Within TASK, a C vacancy near the SiO2/4H-SiC interface on the polar faces (model 3) (SiC side of interface 1 between Si-face 4H-SiC(0001) and SiO2, depth 6.4 Å, site with bonds to 4 Si) (remark: one site in one model; shallow levels aren't counted) is found to have a thermodynamically stable charge state with E_F at the 4H-SiC valence band maximum of 2 e and a stable charge state at the CBM of 4H-SiC of -2 e.